According to r2SCAN, the (010) surface of Cu2ZnSnSe3S (P1) has a surface energy γ of 0.4 J m-2.